fcc Ag (111)/orthorhombic BaAg₂ (011) stack by r²SCAN+rVV10 → work of separation per unit area 1.47 J m-2, shortest interatomic distance across the interface 2.73 angstrom, contact potential difference (CPD) 2.21 eV